DFT results

PBEsol on HSE06 geometries gives a boron–aluminum defect pair (B$_{\mathrm{Si}}$–Al$_{\mathrm{Si}}$) in 4H-SiC (4H polytype, charge -1, spin 1/2, on the hexagonal site of Si and the quasi-cubic site of Si, about Cs symmetry, nucleus: C with 4 Si at 1.88 to 1.90 Å, 2.94 Å from the atom with the most spin, mean of 2 alike) an isotropic HFCC for ¹³C of 11.7 MHz, an axial component b of the carbon-13 hyperfine tensor (A∥ = a + 2b) of 5.50 MHz and an integrated spin magnetization in the atom's Voronoi volume of 0.051 electrons.
DD-PBE0 on HSE06 geometries predicts that a nitrogen–boron defect pair (N$_{\mathrm{C}}$–B$_{\mathrm{C}}$) in cubic diamond (C) (charge -1, spin 1/2, about Cs symmetry, nucleus: C with 4 C at 1.48 to 1.55 Å, 1.48 Å from the atom with the most spin) has an isotropic HFCC for ¹³C of -18.7 MHz, an axial component b of the carbon-13 hyperfine tensor (A∥ = a + 2b) of 0.90 MHz and an integrated spin magnetization in the atom's Voronoi volume of -0.001 electrons.